First-principles data

| Crystal | Space group | Method | Result |
|---|---|---|---|
| orthorhombic Nb4Mn2Si5 | Ibam, orthorhombic | r²SCAN | formation energy per atom -0.57 eV/atom |
| WNi2Ir | Pmmn | r²SCAN | wavelength at the reflectance minimum 700 nm; minimum reflectance of the dip 59 % |
| tetragonal HoMgSn | I4/mmm, tetragonal | r²SCAN | imaginary part of the interband dielectric function at 0.5 eV 30; imaginary part of the interband dielectric function at 0.75 eV 27; imaginary part of the interband dielectric function at 1 eV 23; imaginary part of the interband dielectric function at 1.25 eV 20; imaginary part of the interband dielectric function at 1.5 eV 17; imaginary part of the interband dielectric function at 2 eV 16 |
| triclinic C16H18Cl2N2O10Pd | P-1, triclinic | r²SCAN+rVV10 | hole effective mass along [100] 1.5 m_e |
| SrCoPaO5 | C2/c | r²SCAN+U | magnetization M 0.00 μB per atom |
| tetragonal Ti3CoPd2 | P4/mmm, tetragonal | r²SCAN | magnetization M 0.33 μB per atom |
| monoclinic Cs3Sm2TbS6 | C2/m, monoclinic | r²SCAN+rVV10 | m_e*[100] 0.45 m_e; electron mass parallel to the b-axis 0.45 m_e; conduction-band effective mass normal to the (001) plane 0.58 m_e |
| triclinic CoV3Sb2(PO4)6 | P1, triclinic | HSE06 | calculated band gap 1.49 eV |
| Li4(O2)9 | P21/c | r²SCAN | electron density-of-states effective mass 6.2 m_e; effective DOS N_c (T = 300 K) 3.9e+20 cm⁻³; energy difference from the first conduction band to the next with the same spin 0.00 eV; effective mass (holes) 8.6 m_e; hole DOS mass m_dh 6.0 m_e; 300 K effective density of valence-band states N_V 3.7e+20 cm⁻³ |
| orthorhombic RbLiZrS3 | Cmcm, orthorhombic | r²SCAN | formation energy per atom -1.73 eV/atom |
| orthorhombic Ba5SnBi2 | Pnma, orthorhombic | r²SCAN+rVV10 | nearest-neighbour Ba–Sn distance 3.34 Å; nearest-neighbour Ba–Bi distance 3.65 Å |
| tetragonal Y2Cu4Ga3Sn | P-4m2, tetragonal | r²SCAN | calculated E_g^SOC 0.00 eV |
| trigonal La2Rh3PdIn2 | P3m1, trigonal | r²SCAN | imaginary part of the interband dielectric function at 0.5 eV 91; imaginary part of the interband dielectric function at 0.75 eV 48; imaginary part of the interband dielectric function at 1 eV 30; imaginary part of the interband dielectric function at 1.25 eV 27; imaginary part of the interband dielectric function at 1.5 eV 20; imaginary part of the interband dielectric function at 2 eV 17 |
| monoclinic Hf6CP2 | P2_1/c, monoclinic | r²SCAN | electronic density of states at the Fermi level N(E_F) 0.50 per eV per atom |
| rhombohedral Au2Sb3 | R-3m, rhombohedral | r²SCAN | imaginary part of the interband dielectric function at 3 eV 5.5; imaginary part of the interband dielectric function at 5 eV 2.5 |
| CaIr2AlSi | P4/nmm | r²SCAN | (ρλ)_max (worst transport axis) 18.3 ×10⁻¹⁶ Ω m² |